HSE06 hybrid DFT gives ScBN₂(112̄0) surface (P3m1, No. 156) (9.1-Å-thick slab) a surface energy of -2.17 J/m².